RbMnScSe3 (space group Cmcm); r2SCAN+rVV10; volume: 26 Å³/atom